DFT results

BiBa3NaO6 (R-3c, rhombohedral) was studied in HSE06, where its calculated direct gap Eg^dir equals 3.69 eV, its calculated Eg^SOC equals 3.54 eV and its calculated direct band gap with SOC equals 3.70 eV.